First-principles data

At the G0W0@ωB97X-D3(BJ)//ωB97X-D3(BJ) level, gaseous SiH2(NEt2)2 (name: bis(diethylamino)silane (BDEAS)) shows a BE of occupied level 13 (levels counted from the highest, degeneracies grouped) of 16.0 eV, a BE of occupied level 14 (levels counted from the highest, degeneracies grouped) of 16.5 eV, a BE of occupied level 15 (levels counted from the highest, degeneracies grouped) of 17.5 eV, a BE of occupied level 16 (levels counted from the highest, degeneracies grouped) of 19.0 eV and a BE of occupied level 17 (levels counted from the highest, degeneracies grouped) of 19.6 eV.